{"compound": "reduced-density amorphous InGaZnO4 (ρ = 5.53 g cm⁻³)", "system": "In atom (neighbours O at 2.15, 2.20, 2.23, 2.24 and 2.27 Å; H at 1.93 Å; nearest metal In at 3.15 Å; 1.93 Å from the defect) at interstitial H (charge -1; as H on metal; nearest metals In at 1.9 Å, In at 2.0 Å, In at 3.6 Å, In at 3.7 Å and In at 3.7 Å)", "method": "HSE06 on r2SCAN geometries", "remark": "such values missed their lab check, which had only other elements; a learned potential made the glass; usually not the lowest form at this charge", "¹¹⁵In quadrupole coupling C_Q (eQV_zz/h) [MHz]": -133, "quadrupole asymmetry parameter η": 0.59}